compound, space group, case, functional, remark, K0 [GPa], lab value
orthorhombic Mg5Cd, Amm2, lattice fixed to that of Mg5In, GGA-PBEsol, -, 35, -
SnPtSe4, C2/m, -, rev-vdW-DF2, -, 43, -
SbNO, I212121, -, SevenNet-l3i5 (machine-learned potential), -, 22, -
rhombohedral MoBiF6, R-3, -, MACE-MPA-0 (machine-learned potential), -, 12, -
orthorhombic ScGa2YN4, Pmm2, -, GGA-PBEsol, -, 148, -
Y3Co4As4, Immm, -, GGA-PBEsol, -, 136, -
tetragonal SrWO4, I41/amd, -, GGA-PBEsol, -, 67, SrWO4 (I41/a): bulk modulus = 64 GPa
orthorhombic Ca4NiAg3, Pmm2, -, PET-OMat-S (machine-learned potential), -, 37, -
trigonal NbMoCo8Al2, P3m1, -, SevenNet-l3i5 (machine-learned potential), -, 181, -
Y4FeZn3, P4/mmm, -, PET-OMat-S (machine-learned potential), -, 49, -
tetragonal Ir4Mg3Si, I4/mmm, lattice fixed to that of Ir4Zn3Si, GGA-PBEsol, -, 244, -
cubic Cr7Si, Pm-3, -, MACE-MPA-0 (machine-learned potential), -, 243, -
Sn2PtSe6, P-3m1, on the lattice of Sn2PtS6, BEEF-vdW, -, 41, -
trigonal Ba2PbScTi2O9, P-3m1, -, MACE-MPA-0 (machine-learned potential), -, 136, -
tetragonal Mg2SSe, I-42d, -, GGA-PBEsol, -, 53, -
orthorhombic V4Al, Fmmm, -, PET-OMat-S (machine-learned potential), -, 155, -
FeCuBi2O6, R3, -, PET-OMat-S (machine-learned potential), not the ground state, 105, -
tetragonal PbClI, P4/nmm, -, rev-vdW-DF2, -, 36, -
tetragonal Pb5Se4Te, I4/m, -, SOGGA, -, 53, -
Sr2LuFeO6, Fm-3m, -, r²SCAN, -, 161, -
AgGaClBr3, P1, -, GGA-PBEsol, -, 7, -
MgAl2GeO6, R3, -, r²SCAN, -, 227, -
monoclinic Mo16AgAu, C2/m, -, GGA-PBEsol, -, 253, -
TiO, P-62m, -, GGA-PBEsol, -, 239, -